First-principles data

(10-10)-oriented anti-CdI2-type dititanium oxide surface, 15.5 Å film by GGA-PBEsol -> density of states within about 0.2 eV of the Fermi level 0.938 states/eV per atom
khatyrkite (CuAl<sub>2</sub>), (101) surface plane, 9.5 Å film by WC -> density of states within about 0.2 eV of the Fermi level 0.397 states/eV per atom
ZrHfN<sub>2</sub> [P4/mmm] by GGA-PBE -> density of states within about 0.2 eV of the Fermi level 0.320 states/eV per atom, mean Fermi velocity 9.806 10⁵ m/s, shear modulus (Hill average) 153.4 GPa, Young's modulus (Hill average) 384.6 GPa, elastic constant C11 456.6 GPa, elastic constant C12 206.5 GPa
PtSnSe<sub>4</sub> [C2/m] by PBE+D3(BJ) -> density of states within about 0.2 eV of the Fermi level 0.133 states/eV per atom
rock-salt TiN [Fm-3m], (001) surface, 10.6 Å film by GGA-PBEsol -> density of states within about 0.2 eV of the Fermi level 0.437 states/eV per atom
dibarium nitride (Ba<sub>2</sub>N) [R-3m], (11-20) surface plane, 10.1 Å film by GGA-PBE -> density of states within about 0.2 eV of the Fermi level 0.451 states/eV per atom
NiPtSi<sub>2</sub> [P4mm] by GGA-PBEsol -> density of states within about 0.2 eV of the Fermi level 0.254 states/eV per atom, mean Fermi velocity 5.726 10⁵ m/s
MoW<sub>2</sub>Ge<sub>2</sub>Si<sub>4</sub> [Fmm2] by rev-vdW-DF2 -> density of states within about 0.2 eV of the Fermi level 0.123 states/eV per atom
B2 nickel monoaluminide [Pm-3m] by GGA-PBE -> density of states within about 0.2 eV of the Fermi level 0.416 states/eV per atom, mean Fermi velocity 7.301 10⁵ m/s
(001)-oriented CrB-type calcium monosilicide surface [Cmcm], 3.9 Å film by GGA-PBE -> density of states within about 0.2 eV of the Fermi level 1.254 states/eV per atom
Fe2SeTe [P-6m2] by GGA-PBE -> density of states within about 0.2 eV of the Fermi level 1.026 states/eV per atom, mean Fermi velocity 2.859 10⁵ m/s, spin polarisation near the Fermi level -48.82 %, largest spin moment on one atom 2.361 μB
PtMnSb, (110) slab, about 11 Å thick, with Re for the outermost Mn by GGA-PBE -> density of states within about 0.2 eV of the Fermi level 0.496 states/eV per atom, spin polarisation near the Fermi level 43.50 %, largest spin moment on one atom 3.908 μB